Calculated properties

Si4C3Ge [Pmm2] was studied in r2SCAN+rVV10, where its DOS within ~0.4 eV of EF equals 0.095 states/eV per atom.
GaCu₄Y [Cmmm, no. 65] was studied in GGA-PBEsol, where its DOS within ~0.4 eV of EF equals 0.487 states/eV per atom.
A Rh_Y[0] center in SnRh₂Y [P4/mmm, no. 123] (32 atoms/cell) was studied in GGA-PBEsol, where its DOS within ~0.4 eV of EF equals 0.576 states/eV per atom.
An Oᵢ[0] center in TiZr₄HfSc₂ [P4/mmm, no. 123] (32 atoms/cell) was studied in HSE, where its DOS within ~0.4 eV of EF equals 0.990 states/eV per atom.
Within HSE, a Va_As[0] center (site 1 of 2) in In₆P₂As₃Sb [P2/m, no. 10] (24 atoms/cell) is found to have a DOS within ~0.4 eV of EF of 0.304 states/eV per atom.
A Sb_Te center (site 4 of 4) in Zr₃HfSe₄Te₄ [Cm, no. 8] (doped with 25% antimony) was studied in HSE06+D3(BJ), where its DOS within ~0.4 eV of EF equals 0.211 states/eV per atom.
Within GGA-PBEsol, a Ca_Mg center in IrRuMgGe [F4̄3m, no. 216] (1/8 substitution) is found to have a DOS within ~0.4 eV of EF of 0.488 states/eV per atom.
Within optB86b-vdW, HfAs [R3m, no. 160] is found to have a DOS within ~0.4 eV of EF of 0.295 states/eV per atom.
Within r²SCAN, a Sc_Ga[0] center (site 1 of 3) in Ga₃Sc₄Ge [Pmm2, no. 25] (32 atoms/cell) is found to have a DOS within ~0.4 eV of EF of 0.676 states/eV per atom.
Within GGA-PBEsol, Cu₃BaO₄ [Cmmm, no. 65] (remark: doubtful: the moment doesn't fit the electron count, so bands are partly filled on this k-mesh) is found to have a DOS within ~0.4 eV of EF of 0.337 states/eV per atom, a spin polarisation in the vicinity of the Fermi level of 4.13 % and a highest spin magnetic moment among all atomic sites of 0.179 μ_B.
A Pt_Ge[0] center in Pt₂YGe [P6₃/mmc, no. 194] (32 atoms/cell) was studied in r2SCAN+SOC, where its DOS within ~0.4 eV of EF equals 0.426 states/eV per atom.
Within MS-B86bl, a neutral Ir vacancy (site 2 of 3) in La2Ir4CuSi3 [P-4m2] (30-atom cell) is found to have a DOS within ~0.4 eV of EF of 0.514 states/eV per atom.
Within r²SCAN, NbIr [P4/mmm] is found to have a DOS within ~0.4 eV of EF of 0.788 states/eV per atom.
Within MGGAC, In4N2PAs [P3m1] is found to have a DOS within ~0.4 eV of EF of 0.075 states/eV per atom.
Within HSE, a Fe_Sn center in zeta′-SnAu₅ (1/4 substitution) (remark: doubtful) is found to have a DOS within ~0.4 eV of EF of 0.269 states/eV per atom and a net μ_spin per cell of 3.813 μ_B.
WNb₂Si₆ [C222, no. 21] was studied in GGA-PBEsol, where its DOS within ~0.4 eV of EF equals 0.313 states/eV per atom.
Within MGGAC, TiO [P-62m] (remark: doubtful: the average over energy may be far from the value at the Fermi level itself, and can even change the other way) is found to have a DOS within ~0.4 eV of EF of 0.146 states/eV per atom.
Within r²SCAN, Nb substituting for Pb in Ni2PbPtO6 [R3] (1 in 4) is found to have a DOS within ~0.4 eV of EF of 0.210 states/eV per atom, a net μ_spin per cell of 0.002 μ_B and a highest spin magnetic moment among all atomic sites of 1.615 μ_B.
A Zn_Cu center in CuAg₂Co [Cm, no. 8] (1/9 substitution) was studied in BEEF-vdW, where its DOS within ~0.4 eV of EF equals 0.702 states/eV per atom, its spin polarisation in the vicinity of the Fermi level equals -58.00 %, its net μ_spin per cell equals 14.65 μ_B and its highest spin magnetic moment among all atomic sites equals 1.762 μ_B.
A Nᵢ[0] center in GaSr₃O [Pm3̄m, no. 221] (40 atoms/cell) was studied in GGA-PBEsol, where its DOS within ~0.4 eV of EF equals 0.635 states/eV per atom.
Within HSE03, Ti₃ScMg₂S₈ [R3̄m, no. 166] is found to have a DOS within ~0.4 eV of EF of 0.443 states/eV per atom.
PtIrRaSe₆ [P312, no. 149] was studied in r²SCAN, where its DOS within ~0.4 eV of EF equals 0.755 states/eV per atom.
A Va_Ni[0] center (next to 7 Si and 1 V) in Ni₂CoV₂Si₄ [P3m1, no. 156] (36 atoms/cell) was studied in mBEEF (remark: doubtful), where its DOS within ~0.4 eV of EF equals 0.568 states/eV per atom.
Co₇Si [Fm3̄m, no. 225] was studied in r²SCAN, where its DOS within ~0.4 eV of EF equals 0.739 states/eV per atom, its spin polarisation in the vicinity of the Fermi level equals -49.59 % and its highest spin magnetic moment among all atomic sites equals 1.866 μ_B.
Within vdW-DF2, ZrCo3Si2 [P6/mmm] is found to have a DOS within ~0.4 eV of EF of 0.684 states/eV per atom.
A neutral Mg vacancy (site 4 of 4) in Mg3Y2 [P4/mmm] (40-atom cell) was studied in OFR2, where its DOS within ~0.4 eV of EF equals 0.898 states/eV per atom.
C15 Co₂Ti was studied in MS0, where its DOS within ~0.4 eV of EF equals 1.256 states/eV per atom.
Within DFT-LDA, TiZrHfN₂ [Cm, no. 8] is found to have a DOS within ~0.4 eV of EF of 0.457 states/eV per atom.
A Sn_In center in InNi₂Np₂ [P4/mbm, no. 127] (1/6 substitution) was studied in HSEsol (remark: not the ground state), where its DOS within ~0.4 eV of EF equals 0.535 states/eV per atom, its spin polarisation in the vicinity of the Fermi level equals 15.11 %, its net μ_spin per cell equals 47.23 μ_B and its highest spin magnetic moment among all atomic sites equals 3.540 μ_B.
Ni₉CoMn₂ [P4/mmm, no. 123] was studied in GGA-PBEsol, where its DOS within ~0.4 eV of EF equals 1.148 states/eV per atom, its spin polarisation in the vicinity of the Fermi level equals -25.88 % and its highest spin magnetic moment among all atomic sites equals 3.183 μ_B.
Mo₃Ti₅ [Pmm2, no. 25] was studied in r²SCAN, where its DOS within ~0.4 eV of EF equals 1.341 states/eV per atom.
A Bi_Sb center in AuZr₃Hf₃Sb₂ [P31m, no. 157] (1/6 substitution) was studied in HSE, where its DOS within ~0.4 eV of EF equals 0.452 states/eV per atom.